Compound; Symmetry; Functional; Result
TaNbCTe₂; P3m1, #156; r²SCAN+rVV10; "wavelength (dip in reflectance) 600 nm; reflectance (dip in reflectance) 37 %"
InVBr₃; Pnma, #62; r²SCAN+U+rVV10; formation energy -1.01 eV/atom
Sr₆Mg₅In; Cmmm, #65; r2SCAN; "wavelength (dip in reflectance) 700 nm; reflectance (dip in reflectance) 55 %"
La2CuAgSi2; P-6m2; r2SCAN; "electrons per atom (filled shells, Ag 4d) 9.7; band centre from the Fermi level (filled shells, Ag 4d) -5.66 eV; electrons per atom (filled shells, Si 3p) 3.3; band centre from the Fermi level (filled shells, Si 3p) -2.11 eV"
DyCoO3; Pnma; r²SCAN+U shifted to the HSE06 gap; "refractive index at 589 nm (along a) 2.51; refractive index at 589 nm (along b) 2.45; refractive index at 589 nm (along c) 2.46"
C₁₃H₁₉NO₄; P2₁, #4; r²SCAN+rVV10 shifted to the HSE06 gap; "onset of direct absorption at 1 per μm 4.88 eV; calculated onset above band gap 0.04 eV; onset of direct absorption at 10 per μm 5.80 eV; direct absorption at 589 nm 0.00 per μm; efficiency of an ideal solar cell 0.5 μm thick by direct absorption 0.0 %"
Y₃ReO₈; P2₁/c, #14; r²SCAN shifted to the HSE06 gap; "onset of direct absorption at 1 per μm 3.14 eV; calculated onset above band gap 0.12 eV; onset of direct absorption at 10 per μm 3.40 eV; direct absorption at 589 nm 0.00 per μm; efficiency of an ideal solar cell 0.5 μm thick by direct absorption 3.0 %"
CsAgBeCl₄; P2₁/m, #11; r²SCAN+rVV10; "electron density of states mass 0.54 m_e; effective density of conduction states at 300 K 1e+19 per cm³; distance to the next conduction band 0.55 eV; hole mass 2.4 m_e; hole density of states mass 7.7 m_e; effective density of valence states at 300 K 5.4e+20 per cm³"
CuZnIrO₄; Imma, #74; r²SCAN+U; "largest spin moment within a sphere 0.65 μB; best other order less best altermagnet -30 meV per magnetic atom"
K₂PCl₅; I4mm, #107; r²SCAN+rVV10 shifted to the HSE06 gap; "onset of direct absorption at 1 per μm 4.10 eV; calculated onset above band gap 0.28 eV; onset of direct absorption at 10 per μm 4.15 eV; direct absorption at 589 nm 0.00 per μm; efficiency of an ideal solar cell 0.5 μm thick by direct absorption 0.0 %"
Ba₂(C₂O₄)₂·7H₂O; C2/c, #15; r²SCAN + spin-orbit coupling; "valence spin splitting 0.00 meV; valence spin splitting coefficient α 0.00 eV Å; conduction spin splitting 0.00 meV; conduction spin splitting coefficient α 0.00 eV Å"
Cr₂ZrO₇; Pnnm, #58; HSE06; "sizes of the largest moments within atomic spheres (Cr) 0.84 μB; sizes of the largest moments within atomic spheres (O) 0.20 μB"